{"compound": "diamond cubic Si", "space_group": "Fd-3m", "system": "B on Si's site next to interstitial Fe, charge +1, spin 2, about Cs symmetry, nucleus: Si with 4 Si at 2.37 to 2.45 Å and 1 Fe at 2.49 Å, 2.49 Å from the atom with the most spin", "method": "DD-PBE0 on HSE06 geometries", "net unpaired spin inside the atomic Voronoi polyhedron [electrons]": 0.073}